DFT results

At the PBE level, SnHfPb2O6 in I4mm, tetragonal shows a hole mass (harmonic mean over directions) of 0.666 m_e.